When In$_{5}$Ga$_{3}$Se$_{7}$S in #1 is calculated with r²SCAN+rVV10, the calculated widest band gap in the vicinity of the Fermi level is 0.946 eV and the calculated HOMO-LUMO gap is 0.946 eV.
When Li3CuCl4 in R3m is calculated with PBEsol+U, the harmonic mean of the directional hole effective masses is 1.542 m0.
We ran PBEsol on Ga4B2As5Sb in P3m1 and found that its calculated HOMO-LUMO gap is 0.000 eV.
When the (110) facet of RbAg$_{3}$Te$_{2}$ in #12 (8.7 Å film) is calculated with HSE06, the calculated band gap is 1.5 eV.
When $\mathrm{Sn_{Ge}}$ in MgAg$_{2}$GeS$_{4}$ in #82 (1 in 5) is calculated with PET-MAD-S 1.6 (machine-learned potential), the substitution energy E$_{sub}$ is -0.1 eV.
When Ag substituting for Pb (11-fold site) in Ba3Pb5 in Cmcm (1 in 20) is calculated with optB86b-vdW (remark: doubtful: it includes the strain energy of another functional's geometry), the substitution energy E$_{sub}$ is 0.9 eV.
When ZnAlNO in Pca21 is calculated with OFR2, the calculated minimum vertical band gap is 2.252 eV.
When the (11-20) facet of VTa$_{2}$NbC$_{4}$ in #166 (7.7 Å film) is calculated with PBEsol, the density of electronic states g(E) within roughly 0.2 eV on either side of the Fermi level is 0.603 states/eV per atom.
We ran r2SCAN on the (10-11) facet of YTi$_{6}$Sn$_{4}$ in #166 (9.6 Å film) and found that its surface energy σ is 1.6 J m-2.
We ran r²SCAN+D3(BJ)-ATM on a neutral Ca vacancy (8-fold site) in CaCO3-IIIb in P-1 (40-atom cell) and found that its net spin magnetic moment per cell is 2 Bohr magnetons and its highest spin magnetic moment among all atomic sites is 0.198 Bohr magnetons.
When the (100) facet of Ag$_{2}$In$_{2}$Sn in #127 (4.1 Å film) is calculated with HSE06, the calculated band gap is 0.0 eV.
We ran r2SCAN on Rh$_{2}$CuGe in #225 and found that its cell length a is 5.932 Å.